Simulation summary

Crystal, Method, Remark, Result
Pd(100) on a BaSrTi₂O₆(110) [perovskite (100)] substrate, r2SCAN+rVV10, this method failed a lab check: work of separation, ideal work of separation (W_sep) 1.93 J/m2
Sr₃P₂O₈(0001) on a Ta₂O₅(100) substrate, r2SCAN+rVV10, -, ideal work of separation (W_sep) 0.86 J/m2; closest atomic contact across the interface 2.09 Å; interface dipole potential -2.48 eV
P63mc GaN(10-10) on P63/mmc K3Bi(0001), r2SCAN+rVV10, -, ideal work of separation (W_sep) 1.16 J/m2; closest atomic contact across the interface 2.68 Å; interface dipole potential 3.12 eV
P6/mmm NbB2(11-20) on Fm-3m RbBr(100), r2SCAN+rVV10, this method failed a lab check: work of separation, ideal work of separation (W_sep) 0.54 J/m2
Ru(0001) on Pd2Si(11−21) (Fe2P structure), r2SCAN+rVV10, -, separation work 4.25 J/m2; work of adhesion (capped at twice the metal surface energy) 4.25 J/m2; wetting angle 72 degrees; film–substrate separation 1.92 Å
Bi₄Ge₃O₁₂(100) on a BaHBr(001) substrate, r2SCAN+rVV10, -, ideal work of separation (W_sep) 0.48 J/m2; closest atomic contact across the interface 2.58 Å; interface dipole potential 0.22 eV
R3m InSe(0001) on Cmcm CaSO4(100), r2SCAN+rVV10, -, ideal work of separation (W_sep) 0.23 J/m2; closest atomic contact across the interface 3.14 Å; interface dipole potential -0.05 eV
interface between Au(111) and RuO₂(100) (rutile type), r2SCAN+rVV10, -, separation work 0.95 J/m2; work of adhesion (capped at twice the metal surface energy) 0.95 J/m2; wetting angle 103 degrees; film–substrate separation 2.00 Å
Na(110) on a GaAs(110) substrate, r2SCAN+rVV10, this method failed a lab check: work of separation, ideal work of separation (W_sep) 1.07 J/m2
La₂BiO₂(103) on a Pd₃Sn(110) substrate, r2SCAN+rVV10, -, ideal work of separation (W_sep) 1.77 J/m2; closest atomic contact across the interface 2.20 Å; contact potential V_c -0.89 eV
PtGeSe(010) on a LaOF(001) substrate, r2SCAN+rVV10, -, ideal work of separation (W_sep) 0.80 J/m2; closest atomic contact across the interface 2.35 Å; interface dipole potential 0.39 eV
MoO₃(100) on a PoO₂(110) substrate, r2SCAN+rVV10, -, ideal work of separation (W_sep) 0.28 J/m2; closest atomic contact across the interface 2.88 Å; interface dipole potential 1.35 eV